Calculations on an Al substitutional on Hf (AlHf) in monoclinic HfO$_2$ (charge -1) with r2SCAN meta-GGA yield a distance from Al to O (the 4th nearest O) of 2.07 Å, a stretching force constant between Al and O (the 4th nearest O) of -1.4 eV/Å², a distance from Al to O (the 5th nearest O) of 2.08 Å, a stretching force constant between Al and O (the 5th nearest O) of -1.8 eV/Å², a distance from Al to O (the 6th nearest O) of 2.09 Å and a stretching force constant between Al and O (the 6th nearest O) of -2.2 eV/Å².
Calculations on an Al interstitial (Al$_{i}$) in cubic In$_2$O$_3$ (charge +3) with HSE06 hybrid DFT yield a distance from Al to O (the 2 nearest O) of 1.73 Å, a stretching force constant between Al and O (the 2 nearest O) of 18.0 eV/Å², a distance from Al to O (the 3rd to 4th nearest O) of 1.77 Å, a stretching force constant between Al and O (the 3rd to 4th nearest O) of 14.0 eV/Å², a distance from Al to In (the nearest In) of 2.71 Å and a stretching force constant between Al and In (the nearest In) of 6.4 eV/Å².